Simulation summary

crystal; symmetry; case; method; remark; result
amorphous Ga-Zn mixed oxide with a molar Ga-to-Zn ratio of 2:1; -; "O atom (bonded to 1 Ga and 2 Zn; 2.75 Å from the defect) at an O vacancy holding two H (charge 0; as two H on metals; the missing O was bonded to 2 Ga and 1 Zn; nearest metals Ga at 2.0 Å, Zn at 2.0 Å, Ga at 2.3 Å, Ga at 3.2 Å and Ga at 3.2 Å)"; r²SCAN; "not checked against measurements; a learned potential made the glass; with the core hole its sign may differ"; "initial-state O 1s binding-energy shift (relative to its element's mean in the defect-free film) -0.58 eV; initial-state O 1s binding-energy shift (relative to the same atom without the defect) -0.35 eV"
the gas-phase ion-pair formation e⁻ + AlMe2(NEt2) → AlMe(NEt2)⁺ + CH3⁻ + e⁻; -; -; CCSD(T)//ωB97X-D3(BJ); not checked against measurements; thermochemical threshold energy at 0 K 9.31 eV
the second intermediate in the aqueous cleavage of the Si-H bond of Si(SiH3)2(OH)-H (a cluster model of silicon) by OH⁻; -; "3 further explicit waters, etchant at 1 mol/L, associative path; at this point: with the bond broken and a new group on the center"; B3LYP-D4/C-PCM; -; Si-H distance (bond to the leaving group) 3.504 Å
the gas-phase dissociative electron attachment e⁻ + P(OH)(OiPr)2 → P(OiPr)2 + OH⁻; -; -; PBE0-D3(BJ)//ωB97X-D3(BJ); not checked against measurements; thermochemical threshold energy at 0 K 2.71 eV
MgO(100) (clean surface); -; "C atom (in C4F5; bonded to 2 C and F; C-C 1.37 to 1.40 Å, C-F 1.42 Å) of reacted hexafluorobutadiene (split into C4F5 (on Mg and O) and F (on Mg)), coverage 0.71 per nm²"; r²SCAN on r²SCAN+rVV10 geometries; other products may be lower; "Bader charge of C (ground state) 0.58 e; Bader charge of C (with the core hole, counting its charge) -0.66 e; adsorbate's gain of Bader electrons with the core hole (which overstates the charge transfer) 0.23"
polar orthorhombic (Pca21) Hf0.5Zr0.5O2 with Ga on 3.12% of the cation sites and P on 3.12% of the cation sites; -; stress-free, one quasi-random Hf15Zr15GaPO64 cell, uniform polarization reversal through the tetragonal structure; r²SCAN+rVV10; "not checked against measurements; the tetragonal structure is distorted"; "switching barrier 41.7 meV per formula unit; energy of the reversed state relative to the start, with the dopants left in place -4.8 meV per formula unit; spontaneous polarization (half the charge switched along c) 44.6 μC/cm²"
ZrSi2; Cmcm; Au atom occupying a Zr lattice site, rich limits set by the pure elements or spontaneous vacancies, ignoring other compounds; RPBE on r²SCAN geometries; not checked against measurements; "solution energy (Zr-rich, Au from bulk Au) 3.57 eV; solution energy (Si-rich, Au from bulk Au) 1.91 eV"
amorphous HfO2/amorphous InGaZnO4 heterostructure; -; "added F atom (bonded to 2 Hf at 2.06 to 2.26 Å with an angle of 119°; 2.7 Å into the amorphous HfO2 from the interface) at an O vacancy with added 2 F (charge +2; 0.9 Å into the amorphous HfO2 from the interface) in a stack"; r²SCAN ΔSCF on HSE06 geometries; "atoms' shifts narrowly missed their lab check; one small model of the interface; includes a wider rearrangement of the stack; atoms move off their sites"; core-level F 1s binding energy (on a scale that puts the mean O 1s line of the amorphous HfO2 at 531 eV, calibrated to one measured line of each element) 686.21 eV
F-doped GaN (P63mc, 1.39% of N sites substituted, 6.1×10²⁰ cm⁻³); -; periodic array of neutral dopants, at the undoped r2SCAN lattice, site symmetry m, no spin-orbit coupling; TASK on r²SCAN geometries; "not checked against measurements; another form is close in energy, and other methods may prefer it"; "shift on doping of the lowest level into which the conduction band edge splits -1.701 eV; spectral weight of the lowest level into which the conduction band edge splits 12 %; shift on doping of the second-lowest level into which the conduction band edge splits 0.152 eV; spectral weight of the second-lowest level into which the conduction band edge splits 86 %"
a-InGaZnO (In:Ga:Zn = 2:1:3); -; O atom (neighbours Ga at 1.84 Å (which has 4 O), In at 2.08 Å (6 O), In at 2.17 Å (6 O)), defect-free, quenched sample 6, 1 eV broadening, energy scale calibrated to ZnO's measured peak; LAK with a full core hole on r²SCAN geometries; "not checked against measurements; a learned potential made the glass"; "peak cross-section of the O K-edge absorption (1st of 3 peaks) 1.21 Mb; peak cross-section of the O K-edge absorption (2nd of 3 peaks) 0.83 Mb; peak cross-section of the O K-edge absorption (3rd of 3 peaks) 0.45 Mb"
monoclinic HfO2; P21/c; vacancy of O next to interstitial H, on the O site with 4 Hf neighbours at a mean 2.20 Å, net spin 0 μB at charge -1 and 1 μB at charge -2; r²SCAN; such energies were too low in their lab check; vertical photoionization energy (electron release from charge -2) 0.71 eV
wurtzite AlN; P63mc; Ge on Al's site next to Hf on Al's site, charge -1, spin 1/2, about Cs symmetry, nucleus: Ge with 3 N at 1.99 to 2.00 Å and 1 Hf at 2.59 Å, part of the defect, 2.59 Å from the atom with the most spin; HSE; the isotropic part lacks core polarization; "isotropic ⁷³Ge hyperfine coupling a 74.6 MHz; axial ⁷³Ge hyperfine coupling b (A∥ = a + 2b) -5.88 MHz"
ZrCl4 adsorbed on zinc-blende ZnS(110), with one H2S for each top Zn, a third of them split into SH and H; -; coverage 0.82 per nm², reacted: its Zr on 2 S, 1 of its Cl on 1 Zn, H2S came loose from the slab, and in the surface 1 S-Zn and 1 S-H bonds opened and 1 S-H bond formed; HSE06-D3//r²SCAN+rVV10; "not checked against measurements; other products may be lower"; reactive adsorption energy from the gas (negative if exothermic) -1.45 eV
Al3Sc; Pm-3m; L12 structure, in uniaxial strain normal to (110), lateral lattice held; GGA-PBEsol; -; "true tensile stress (at 18% tensile strain) 13.3 GPa; true tensile stress (at 21% tensile strain) 13.9 GPa"
reaction Ir(CH2CHCHCH2)(Cp)* → Ir(Cp)* + CH2CHCHCH2* on Ir(111) precovered with 7.4 O per nm²; -; 1.61 nm² cell; harmonic transition-state theory on optB88-vdW//rev-vdW-DF2; "the same calculation in rev-vdW-DF2 missed its lab check on clean surfaces' barriers; DFT didn't follow the whole path; may be too fast, as any rise to the separated fragments isn't counted"; "log10 of the forward rate constant in s⁻¹ (200 °C) 5.1; log10 of the forward rate constant in s⁻¹ (300 °C) 6.6; log10 of the forward rate constant in s⁻¹ (400 °C) 7.7; log10 of the reaction probability per collision from the gas (300 °C, if the layer doesn't block it) -1.0"
aqueous cleavage of the B-O bond of B(OH)2-OPO(OH)2 (a cluster model of borophosphosilicate glass) by H3PO4; -; 3 further explicit waters, etchant at 1 mol/L, associative path; LC-ωPBE-D3(BJ)/SMD//B3LYP-D4; "this method missed its lab check; a lower path may exist"; "Gibbs energy barrier at 25 °C (largest rise from the reactants or any minimum reached first) 26.0 kJ/mol; log10 of the Eyring rate per bond in s⁻¹ (25 °C, 1 mol/L of etchant) 8.2"